Q: What does transition-state theory on ωB97M-V//r2SCAN+rVV10 give for the etch step (*Si)2SiF2 + HCl(g) → (*Si)SiClF2 + *SiH (HCl breaking the Si-Si back bond; once the site has reacted with 1 HF) on Si(111), with one H on each top Si atom (1.15 nm² cell) (remark: r2SCAN+rVV10 missed its lab check on barriers)?
A: The log10 of the gas-surface reaction rate per open site in s⁻¹ at 1 Torr and 25 °C, gas phase as the initial state is -23.0, the log10 of the gas-surface reaction rate per open site in s⁻¹ at 1 Torr and 250 °C, gas phase as the initial state is -12.0, the log10 of the gas-surface reaction rate per open site in s⁻¹ at 1 Torr and 600 °C, gas phase as the initial state is -6.0, the log10 of the first-order rate constant in s⁻¹ for reaction of the adsorbed reactant at 25 °C is -16.5 and the log10 of the first-order rate constant in s⁻¹ for reaction of the adsorbed reactant at 250 °C is -4.5.